With PBEsol, we obtain for Cd2HgAsI3 [Pm] a calculated electronic band gap of 0.79 eV.
With DSH, we obtain for half-Heusler TiPtGe [F-43m] (-1% uniaxial strain along [001]) a calculated electronic band gap of 1.31 eV.